Computed values

DFT-HSE06 predicts that a neutral Al vacancy in Fe4AlSi3 (space group P4/mmm) (32-atom cell) has a DOS within ~0.4 eV of EF of 0.251 states/eV per atom.